First-principles data

Calculations on substitutional sodium on the aluminum site in wurtzite aluminium nitride (#186) (charge +1, spin 3/2, about C3v symmetry, nucleus: Al with 4 N at 1.87 to 1.88 Å, 1.88 Å from the atom with the most spin, mean of 6 alike) with hybrid DFT (HSE06) (remark: the isotropic part lacks core polarization) yield a principal ²⁷Al hyperfine coupling of smallest magnitude of -8.53 MHz, a principal ²⁷Al hyperfine coupling of second-largest magnitude of -9.41 MHz and a principal ²⁷Al hyperfine coupling of largest magnitude of -9.53 MHz.